Calculated properties

* amorphous SiO₂ film surface with an areal OH density of 4.1/nm², reaction O-H* + HfCpCl3 → O-HfCl3* + CpH (HfCpCl3 = trichloro(cyclopentadienyl)hafnium) at a full inhibitor layer of acetic acid (bound by AcOH + OH* → C2H3O2* + H2O; 3.4 per nm²), 1.45 nm² surface unit cell, gas-phase pressure of 10 Pa: transition-state theory on r2SCAN+rVV10 (remark: not checked against measurements; one patch of a glass that a learned potential made; the slab has a lower form; with estimated vibrations) log10 of the net rate per site in s⁻¹, ignoring competing reactions (150 °C) -19.9, log10 of the net rate per site in s⁻¹, ignoring competing reactions (250 °C) -16.6, log10 of the net rate per site in s⁻¹, ignoring competing reactions (350 °C) -14.3
* gaseous CoCl(tmeda), name: chloro(tetramethylethylenediamine)cobalt: ωB97M-V without VV10//ωB97X-D3(BJ) dipole moment 9.03 D
* adsorbate-free Ge(100)-p(2×2) with tilted Ge–Ge dimers, etch step COF2(g) → COF (on 1 Ge) + F (on 1 Ge) (COF2 breaking its C-F bond), lateral cell size: 1.28 nm²: RPBE//r2SCAN+rVV10 (remark: not checked against measurements) adsorption energy before reaction (negative if bound) 0.20 eV, reaction energy (from the separated reactants to the product) -1.38 eV
* F on O's site in amorphous Ga2O3, at an O site originally bonded to Ga at 1.83 Å, Ga at 1.90 Å, Ga at 1.93 Å: HISS (remark: a learned potential made the glass; not checked against measurements; one site in one model) reaction energy of filling the O vacancy (negative if favourable) (from ½F2, charge 0 when empty and +1 when filled, Fermi level at the conduction band minimum) -3.39 eV, reaction energy of filling the O vacancy (negative if favourable) (from ½F2, charge +2 when empty and +1 when filled, Fermi level at the conduction band minimum) -6.17 eV
* the Σ9 (11 11 -1)/(-1-11)[1-10] asymmetric tilt grain boundary in fcc Rh: LAK + Landauer transport (remark: the same calculation in r2SCAN missed its lab check) specific resistance 0.386 fΩ m², mean electron reflection probability (incident from the (11 11 -1) grain) 48.1 %, mean electron reflection probability (incident from the (-1-11) grain) 45.7 %, Landauer conductance per area 1.216 ×10¹⁵ S/m²
* Si2CN4 (Aea2), Mg on Si's site: HSE (remark: the host's gap may be too narrow) transition level above valence band (+4/+2) 0.55 eV, transition level below conduction band (+4/+2) 5.26 eV, transition level above valence band (-1/-2) 1.55 eV, transition level below conduction band (-1/-2) 4.27 eV
* reaction of HBr with Ga(OH)₂(H₂O)–PH₂ (model compound for GaP) that cleaves the Ga–P linkage in aqueous solution, microsolvated by 3 additional H2O, c(preassociated etchant) = 1 mol/L, entering ligand first adds to the metal center: PBE0-D3(BJ)/SMD//B3LYP-D4 (remark: this method missed its lab check; the metal has fewer neighbors than in many solids, so may react far more easily than its film; the metal may hold too few waters; ωB97M-V's barriers on metals are below measured ones) Gibbs energy barrier at 25 °C (largest rise from the reactants or any minimum reached first) 60.7 kJ/mol, log10 of the Eyring rate per bond in s⁻¹ (25 °C, 1 mol/L of preassociated etchant) 2.2
* orthorhombic-phase (100) HfO₂ on top of a-Al₂O₃, O atom (bonded to 3 Al at 1.76 to 1.87 Å; 4.9 Å into the amorphous Al2O3 from the interface) in a stack: HSE (remark: one small model of the interface) intrinsic-atomic-orbital (IAO) charge of O (ground state) -0.90 e
* TaN (P-6m2, hexagonal), copper impurity atoms dissolved, chemical-potential range limited by precipitation of the pure elements or by vacancies forming spontaneously, without other compounds as competing phases: r²SCAN (remark: this method missed its lab check) equilibrium activation energy of diffusion by Ta vacancies, from its most stable site (Ta-rich) 5.91 eV, equilibrium activation energy of diffusion by Ta vacancies, from its most stable site (N-rich) 3.26 eV
* antipolar orthorhombic (Pbca) HfO2 with La on 12.5% of the cation sites and Nb on 12.5% of the cation sites, stress-free, one quasi-random Hf24La4Nb4O64 cell: r2SCAN+rVV10 effective coordination number of La 6.8, mean bond length of La 2.367 Å, effective coordination number of Hf 6.8, mean bond length of Hf 2.141 Å, effective coordination number of Nb 6.4, mean bond length of Nb 2.042 Å
* sinoite (Si₂N₂O), O vacancy, charge +2, atom: N with 3 Si at 1.64 to 1.77 Å, 2.7 Å from the defect: HSE06 ΔSCF on r2SCAN geometries (remark: such values missed their lab check) core-level N 1s binding-energy shift (relative to the perfect crystal) 2.05 eV
* TiSi₂ (Fddd, orthorhombic), He diffusing interstitially, He adjacent to 4 Si and 2 Ti at the highest saddle of the three-dimensional diffusion path, with host Si shifted out of lattice positions: r²SCAN shortest He-Si distance 2.08 Å, shortest He-Ti distance 2.36 Å, distance of He from the nearest ideal Si site (a vacated one) 1.26 Å, length of He's hop 1.90 Å